First-principles data

[LAK on r2SCAN geometries] low-density amorphous InGaZnO4 (5.53 g/cm³), O atom (bonded to 2 In and 2 Ga; 3.66 Å from the defect) at interstitial H (charge +1; as a hydroxyl; nearest metals In at 2.6 Å, In at 2.6 Å, Zn at 2.8 Å, Ga at 3.0 Å and Ga at 3.0 Å) (remark: such values missed their lab check; a learned potential made the glass): ¹⁷O QCC (C_Q) = 1.51 MHz
[r2SCAN] amorphous In-Ga-Zn oxide (In:Ga:Zn = 4:2:3), O atom (bonded to 1 In, 1 Ga and 1 Zn; 2.89 Å from the defect) at interstitial H (charge -1; as H on metal; nearest metals In at 1.9 Å, In at 1.9 Å, Zn at 3.5 Å, Zn at 3.5 Å and In at 3.6 Å) (remark: such values missed their lab check; a learned potential made the glass; usually not the lowest form at this charge; includes a lasting rearrangement of the glass): ¹⁷O QCC (C_Q) = 3.42 MHz, quadrupole asymmetry parameter η = 0.15
[LAK on r2SCAN geometries] amorphous In-Ga oxide (In:Ga = 1:2), O atom (bonded to 3 In and 1 Ga; to 2 In and 1 Ga without the defect; 2.74 Å from the defect) at an O vacancy (charge +2; the missing O was bonded to 4 In; nearest metals In at 2.0 Å, In at 2.2 Å, In at 2.5 Å, Ga at 3.2 Å and In at 3.5 Å) (remark: such values missed their lab check; a learned potential made the glass; includes a lasting rearrangement of the glass): ¹⁷O QCC (C_Q) = 5.69 MHz
[HSE06 on r2SCAN geometries] amorphous In-Ga-Zn oxide (In:Ga:Zn = 4:1:1), O atom (bonded to 4 In; 2.82 Å from the defect) at an O vacancy (charge +2; the missing O was bonded to 3 In and 1 Ga; nearest metals In at 2.2 Å, Ga at 2.2 Å, In at 2.4 Å, In at 2.7 Å and Zn at 3.0 Å) (remark: such values missed their lab check; a learned potential made the glass; includes a lasting rearrangement of the glass): ¹⁷O QCC (C_Q) = 4.11 MHz
[r2SCAN] a-InGaZnO (In:Ga:Zn = 1:1:2), O atom (bonded to 1 In, 1 Ga and 1 Zn; 3.68 Å from the defect) at interstitial H (charge +1; as a hydroxyl; nearest metals Zn at 2.2 Å, Zn at 2.4 Å, Zn at 2.5 Å, Ga at 2.5 Å and In at 2.7 Å) (remark: such values missed their lab check; a learned potential made the glass): ¹⁷O QCC (C_Q) = 5.02 MHz, quadrupole asymmetry parameter η = 0.45
[r2SCAN] amorphous In-Ga-O with In:Ga = 1:5, O atom (bonded to 1 In and 2 Ga; 3.69 Å from the defect) at an O vacancy holding one H (charge +1; as H on metal; the missing O was bonded to 3 Ga; nearest metals Ga at 1.8 Å, Ga at 2.2 Å, Ga at 2.3 Å, Ga at 2.8 Å and Ga at 3.4 Å) (remark: such values missed their lab check; a learned potential made the glass): ¹⁷O QCC (C_Q) = 4.66 MHz, quadrupole asymmetry parameter η = 0.88
[r2SCAN] amorphous Ga-Zn-O with Ga:Zn = 5:1, O atom (bonded to 2 Ga; 3.75 Å from the defect) at interstitial H (charge +1; as a hydroxyl; nearest metals Ga at 2.5 Å, Zn at 2.6 Å, Ga at 2.8 Å, Ga at 3.4 Å and Zn at 3.5 Å) (remark: such values missed their lab check; a learned potential made the glass; includes a lasting rearrangement of the glass): ¹⁷O QCC (C_Q) = -5.12 MHz, quadrupole asymmetry parameter η = 0.79
[r2SCAN] amorphous form of Ga2O3, O atom (bonded to 3 Ga; 3.23 Å from the defect) at an O vacancy (charge 0; the missing O was bonded to 3 Ga; nearest metals Ga at 1.5 Å, Ga at 1.6 Å, Ga at 2.2 Å, Ga at 3.4 Å and Ga at 3.5 Å) (remark: such values missed their lab check; a learned potential made the glass): ¹⁷O QCC (C_Q) = 4.93 MHz, quadrupole asymmetry parameter η = 0.17
[LAK on r2SCAN geometries] amorphous In-Ga-Zn oxide (In:Ga:Zn = 1:4:1), O atom (bonded to 2 Ga and 1 Zn at 1.79 to 1.95 Å), defect-free, quenched sample 2 (remark: such values missed their lab check; a learned potential made the glass): ¹⁷O QCC (C_Q) = 4.25 MHz
[HSE06 on r2SCAN geometries] a-InGaZnO (In:Ga:Zn = 1:3:2), O atom (bonded to 2 Ga and 1 Zn at 1.84 to 1.93 Å), sample 7, generated by quenching, no defect introduced (remark: such values missed their lab check; a learned potential made the glass): ¹⁷O QCC (C_Q) = 5.63 MHz
[LAK on r2SCAN geometries] amorphous In-Ga-Zn oxide (In:Ga:Zn = 5:1:3), O atom (bonded to 3 In and 1 Zn; 2.55 Å from the defect) at an O vacancy holding two H (charge +2; as one H on metal and a hydroxyl; the missing O was bonded to 3 In and 1 Zn; nearest metals In at 2.0 Å, In at 2.5 Å, In at 2.6 Å, Zn at 2.6 Å and In at 3.6 Å) (remark: such values missed their lab check; a learned potential made the glass): ¹⁷O QCC (C_Q) = 1.44 MHz
[HSE06 on r2SCAN geometries] a-InGaZnO (In:Ga:Zn = 10:1:1), O atom (bonded to 3 In and 1 Zn; 2.82 Å from the defect) at interstitial H (charge -1; as a hydroxyl; nearest metals Zn at 2.3 Å, Ga at 2.4 Å, In at 2.6 Å, In at 2.6 Å and In at 2.9 Å) (remark: such values missed their lab check; a learned potential made the glass; it may ionize in a larger cell; metals trap two of the electrons, and in HSE06 such forms are almost never as stable as charge +1; includes a lasting rearrangement of the glass): ¹⁷O QCC (C_Q) = 2.78 MHz
[LAK on r2SCAN geometries] a-InGaZnO (In:Ga:Zn = 1:3:6), O atom (bonded to 2 In and 2 Zn; 3.80 Å from the defect) at an O vacancy (charge +2; the missing O was bonded to 1 In and 3 Zn; nearest metals Zn at 2.2 Å, In at 2.4 Å, Zn at 2.8 Å, Ga at 3.0 Å and Zn at 3.0 Å) (remark: such values missed their lab check; a learned potential made the glass): ¹⁷O QCC (C_Q) = 2.36 MHz
[HSE06 on r2SCAN geometries] amorphous In-Ga-Zn oxide (In:Ga:Zn = 1:1:4), O atom (bonded to 1 Ga and 3 Zn; 3.43 Å from the defect) at an O vacancy holding one H (charge -1; as H on metal; the missing O was bonded to 4 Zn; nearest metals Zn at 1.5 Å, Zn at 1.7 Å, In at 2.1 Å, Zn at 2.7 Å and Zn at 3.3 Å) (remark: such values missed their lab check; a learned potential made the glass; it may ionize in a larger cell; metals trap two of the electrons, and in HSE06 such forms are almost never as stable as charge +1): ¹⁷O QCC (C_Q) = -2.35 MHz
[HSE06 on r2SCAN geometries] amorphous In-Ga-Zn oxide (In:Ga:Zn = 2:2:1), O atom (bonded to 2 In and 1 Ga at 1.84 to 2.16 Å), defect-free, quenched sample 4 (remark: such values missed their lab check; a learned potential made the glass): ¹⁷O QCC (C_Q) = 4.91 MHz
[r2SCAN] amorphous In-Ga-O with In:Ga = 1:1, O atom (neighbours In at 2.09 Å (which has 6 O), In at 2.11 Å (6 O), In at 2.24 Å (5 O), In at 2.26 Å (6 O); 3.19 Å from the defect) at an O vacancy (charge +2; the missing O was bonded to 1 In and 2 Ga; nearest metals Ga at 1.9 Å, In at 2.5 Å, Ga at 2.7 Å, In at 3.4 Å and Ga at 3.5 Å) (remark: such values missed their lab check; a learned potential made the glass; includes a lasting rearrangement of the glass; the sign means little, as η is near 1): ¹⁷O QCC (C_Q) = 2.96 MHz, quadrupole asymmetry parameter η = 0.94
[HSE06 on r2SCAN geometries] a-InGaZnO (In:Ga:Zn = 3:1:1), O atom (bonded to 3 In and 1 Zn; 3.24 Å from the defect) at an O vacancy holding one H (charge +1; as H on metal; the missing O was bonded to 1 In and 3 Zn; nearest metals Zn at 2.0 Å, Zn at 2.1 Å, Zn at 2.4 Å, In at 2.5 Å and In at 3.0 Å) (remark: such values missed their lab check; a learned potential made the glass): ¹⁷O QCC (C_Q) = -2.23 MHz
[r2SCAN] amorphous form of In2O3, O atom (bonded to 4 In; 2.96 Å from the defect) at interstitial H (charge +1; as a hydroxyl; nearest metals In at 2.4 Å, In at 2.4 Å, In at 2.8 Å, In at 2.9 Å and In at 3.3 Å) (remark: such values missed their lab check; a learned potential made the glass): ¹⁷O QCC (C_Q) = 4.36 MHz, quadrupole asymmetry parameter η = 0.22
[HSE06 on r2SCAN geometries] amorphous In-Zn oxide (In:Zn = 1:3), O atom (bonded to 1 In and 2 Zn at 1.87 to 2.01 Å), defect-free, quenched sample 1 (remark: such values missed their lab check; a learned potential made the glass): ¹⁷O QCC (C_Q) = 5.42 MHz
[r2SCAN] amorphous In-Zn-O with In:Zn = 1:1, O atom (bonded to 3 In and 1 Zn at 1.98 to 2.33 Å), sample 3, generated by quenching, no defect introduced (remark: such values missed their lab check; a learned potential made the glass): ¹⁷O QCC (C_Q) = 3.10 MHz, quadrupole asymmetry parameter η = 0.62
[LAK on r2SCAN geometries] a-InGaZnO (In:Ga:Zn = 1:2:1), O atom (bonded to 2 In and 1 Ga; 3.65 Å from the defect) at interstitial H (charge -1; as H on metal; nearest metals Ga at 1.7 Å, In at 2.1 Å, In at 2.4 Å, Zn at 2.8 Å and In at 3.0 Å) (remark: such values missed their lab check; a learned potential made the glass; usually not the lowest form at this charge; includes a lasting rearrangement of the glass): ¹⁷O QCC (C_Q) = 4.41 MHz
[HSE06 on r2SCAN geometries] amorphous In-Ga-Zn oxide (In:Ga:Zn = 3:1:2), O atom (bonded to 3 In and 1 Zn; 3.07 Å from the defect) at an O vacancy holding two H (charge +2; as one H on metal and a hydroxyl; the missing O was bonded to 2 In, 1 Ga and 1 Zn; nearest metals In at 2.0 Å, In at 2.2 Å, Ga at 2.2 Å, Zn at 2.9 Å and Ga at 3.4 Å) (remark: such values missed their lab check; a learned potential made the glass): ¹⁷O QCC (C_Q) = 3.24 MHz
[r2SCAN] a-InGaZnO (In:Ga:Zn = 5:1:6), O atom (bonded to 1 In and 3 Zn at 1.97 to 2.18 Å), sample 2, generated by quenching, no defect introduced (remark: such values missed their lab check; a learned potential made the glass): ¹⁷O QCC (C_Q) = 1.40 MHz, quadrupole asymmetry parameter η = 0.82
[r2SCAN with semicore states] amorphous Ga-Zn-O with Ga:Zn = 1:1, O atom (bonded to 1 Ga and 2 Zn at 1.83 to 1.97 Å) (the higher in coupling of 2 such), sample 1, generated by quenching, no defect introduced (remark: such values missed their lab check; a learned potential made the glass): ¹⁷O QCC (C_Q) = 4.06 MHz
[HSE06 on r2SCAN geometries] a-InGaZnO (In:Ga:Zn = 3:2:1), O atom (neighbours Ga at 1.92 Å (which has 4 O), In at 2.16 Å (5 O), In at 2.17 Å (6 O), In at 2.31 Å (5 O); 1.73 Å from the defect) at an O vacancy holding one H (charge -1; as H on metal; the missing O was bonded to 2 In and 2 Ga; nearest metals In at 2.0 Å, In at 2.3 Å, Ga at 2.3 Å, Ga at 2.3 Å and In at 2.9 Å) (remark: such values missed their lab check; a learned potential made the glass; it may ionize in a larger cell; metals trap two of the electrons, and in HSE06 such forms are almost never as stable as charge +1): ¹⁷O QCC (C_Q) = 2.88 MHz, quadrupole asymmetry parameter η = 0.54
[LAK on r2SCAN geometries] amorphous In-Ga-O with In:Ga = 3:1, O atom (bonded to 4 In; 3.66 Å from the defect) at an O vacancy holding one H (charge +1; as H on metal; the missing O was bonded to 4 In; nearest metals In at 2.0 Å, In at 2.4 Å, In at 2.5 Å, In at 2.6 Å and In at 3.2 Å) (remark: such values missed their lab check; a learned potential made the glass): ¹⁷O QCC (C_Q) = -1.74 MHz